Within LDA, cubic Si$_4$C$_3$Ge [P$\bar{4}$3m, No. 215] (remark: doubtful) is found to have a DOS near E$_F$ (about ±0.4 eV) of 0.106 states/eV per atom.
Within GGA-PBE, tetragonal MgSc [P4/mmm, No. 123] is found to have a DOS near E$_F$ (about ±0.4 eV) of 1.075 states/eV per atom.